(001)-oriented anatase-phase TiO₂ with HCl adsorbed on its previously bare surface at an areal density of 0.8 nm⁻², 1.28 nm² cell by r²SCAN+rVV10 (remark: a rebuilt layer, which a real surface needn't reach; from a provisional projection; the starting surface has a lower form) → mean H-O ICOHP for added H bonded to 1 O -9.24 eV, mean ICOBI per H–O bond, added H with 1 O neighbours 0.70
7.5 HCl/nm² adsorbed on hydroxylated monoclinic ZrO₂(001) with an initial bridging-OH coverage of 7.5 nm⁻², 1.07 nm² cell by r²SCAN+rVV10 (remark: a rebuilt layer, which a real surface needn't reach; from a provisional projection) → mean H-O ICOHP for added H bonded to 1 O -8.56 eV, mean ICOBI per H–O bond, added H with 1 O neighbours 0.68